Calculated properties

When triclinic ordered PtSn0.75Ge0.25Se (space group P1) is calculated with r2SCAN0 (remark: doubtful: it includes the strain energy of another functional's geometry), the energy of mixing from PtSnSe and PtGeSe in the Pca21 structure is 16.98 meV/atom.
When a vanadium atom occupying a Ti lattice site in pseudobrookite-type magnesium dititanate (1 in 12) is calculated with BLYP, the calculated gap between filled and empty levels is 0.679 eV.
When inverse Heusler Fe2CoGe is calculated with r2SCAN+rVV10, the energy of formation is -0.12 eV per atom.
When a Pt atom occupying a Ge lattice site in rhombohedral GeBi2Te4 (space group R-3m) (1 in 4) is calculated with DFT-r2SCAN, the net spin moment of the cell is 2 μB and the largest spin moment on one atom is 0.594 μB.